Simulation summary

With LDA, we obtain for BaCl2 [P-62m] (-1.5% uniaxial strain along [11-20]) a calculated band gap of 4.3 eV.